First-principles data

We ran DFT (r2SCAN) on WTe₃O₁₂ (space group P2) and found that its energy above hull is 73 meV/atom, its cohesive energy is 4.26 eV/atom, its density is 5.94 g/cm³ and its formation energy with spin-orbit coupling is -1.187 eV/atom. We ran DFT (r2SCAN) on La2MgRu2 (space group C2/c) and found that its states at the Fermi level is 0.25 per eV per atom. We ran r²SCAN+U shifted to the HSE06 gap on Ba₃PaV₂O₉ (space group Cm) and found that its calculated onset above band gap is 0.08 eV, its onset of direct absorption at 10 per μm is 2.13 eV, its direct absorption at 589 nm is 3.1 per μm and its efficiency of an ideal solar cell 0.5 μm thick by direct absorption is 19.1 %. We ran hybrid DFT (HSE06) on C₃₂H₃₀N₂O₈ (space group P1) and found that its calculated band gap is 2.98 eV. When Ag₃GaAl₂ (space group P2₁/m) is calculated with DFT (r2SCAN), the electrons per atom (filled shells, Ag 4d) is 9.8, the band centre from the Fermi level (filled shells, Ag 4d) is -5.71 eV, the electrons per atom (filled shells, Ga 4s) is 1.3, the band centre from the Fermi level (filled shells, Ga 4s) is -6.41 eV, the electrons per atom (filled shells, Ga 4p) is 2.4 and the band centre from the Fermi level (filled shells, Ga 4p) is -4.01 eV. When MnNi₂Pt₆ (space group C2/m) is calculated with DFT (r2SCAN), the calculated band gap is 0.00 eV. We ran DFT (r2SCAN) on Ru4CuGa5 (space group P4/mmm) and found that its mean Bader charge (Ru) is -0.60 e, its mean Bader charge (Cu) is -0.13 e and its mean Bader charge (Ga) is 0.50 e. When SrYCuTe₃ (space group Pnma) is calculated with r²SCAN+rVV10, the electron mass (along b) is 0.29 m_e, the electron mass (along c) is 0.90 m_e and the electron mass (along a) is 0.97 m_e. We ran DFT (r2SCAN) on La7Pd2Zn (space group P4/mbm) and found that its volume is 30.8 Å³ per atom. We ran DFT (r2SCAN) on PdGaRhO₆ (space group P4₂nm) and found that its shear modulus is 92.9 GPa, its Young's modulus is 246 GPa, its Poisson ratio is 0.32, its density is 6.69 g/cm³, its hydrostatic bulk modulus is 226 GPa and its universal anisotropy index is 3.4. We ran DFT (r2SCAN) on Ba₂Mg₁₂Pt₇ (space group P-6) and found that its states at Fermi level with spin-orbit coupling is 0.35 per eV per atom. We ran r²SCAN+rVV10 on Y₃SbS (space group Cmcm) and found that its plasma frequency is 2.29 eV, its rms Fermi velocity is 3.24 ×10⁵ m/s, its resistivity times mean free path is 32.5 ×10⁻¹⁶ Ω m², its lowest plasma frequency is 1.88 eV, its highest plasma frequency is 2.86 eV and its resistivity times mean free path along best axis is 22.5 ×10⁻¹⁶ Ω m². When HfTa₂Sb (space group Cmcm) is calculated with DFT (r2SCAN), the states at the Fermi level per eV per atom of its element (Hf 5d) is 0.65, the states at the Fermi level per eV per atom of its element (Ta 5d) is 0.49, the states at the Fermi level per eV per atom of its element (Sb 5s) is 0.012 and the states at the Fermi level per eV per atom of its element (Sb 5p) is 0.10. When Y₃InO (space group P4/nmm) is calculated with DFT (r2SCAN), the unscreened plasma energy of free electrons is 1.88 eV, the least unscreened plasma energy over polarisations is 1.72 eV, the lowest plasmon is 8.64 eV, the plasmonic quality −ε1/ε2 at 633 nm is 0.15, the sunlight absorbed by an opaque piece is 47 % and the daylight through a 10 nm film is 31 %. We ran r²SCAN+rVV10 on Rb₂NpBr₄F₂ (space group C2/m) and found that its calculated least direct gap is 1.80 eV and its calculated band gap with spin-orbit coupling is 1.64 eV. We ran hybrid DFT (HSE06) on Cs2LiFeH6 (space group P-3m1) and found that its calculated least direct gap is 3.47 eV. We ran DFT (r2SCAN) on Ca₂InGe (space group Amm2) and found that its interband ε2 (0.5 eV) is 1.7, its interband ε2 (0.75 eV) is 3.9, its interband ε2 (1 eV) is 8.8, its interband ε2 (1.25 eV) is 8.1, its interband ε2 (1.5 eV) is 14 and its interband ε2 (2 eV) is 22. When V2Te (space group P4/nmm) is calculated with r²SCAN+rVV10, the plasma frequency is 2.46 eV, the rms Fermi velocity is 2.70 ×10⁵ m/s, the resistivity times mean free path is 24.2 ×10⁻¹⁶ Ω m², the lowest plasma frequency is 0.60 eV, the highest plasma frequency is 2.98 eV and the resistivity times mean free path along best axis is 16.7 ×10⁻¹⁶ Ω m². When Y₂Zn₅Si (space group Cmcm) is calculated with DFT (r2SCAN), the reflectance (450 nm) is 50 %, the reflectance (550 nm) is 50 %, the reflectance (633 nm) is 56 % and the reflectance (650 nm) is 56 %. When MgMnSnO4 (space group Imma) is calculated with r²SCAN+U, the hole mass (along b) is 1.6 m_e, the hole mass (along c) is 10 m_e and the hole mass (along a) is 21 m_e. We ran DFT (r2SCAN) on LaCu4Sb3 (space group P4/mmm) and found that its mean interband ε2 from 800 to 2500 nm is 25. We ran DFT (r2SCAN) on Mg₄WRh₅ (space group P4/mmm) and found that its resistivity times mean free path along worst axis is 20.6 ×10⁻¹⁶ Ω m². When Pt₂CuZn (space group Cmmm) is calculated with DFT (r2SCAN), the energy of formation is -0.42 eV per atom. When NbRuB (space group Pmma) is calculated with DFT (r2SCAN), the states at the Fermi level per eV per atom of its element (Nb 4d) is 0.73, the states at the Fermi level per eV per atom of its element (Ru 4d) is 0.65 and the states at the Fermi level per eV per atom of its element (B 2p) is 0.11.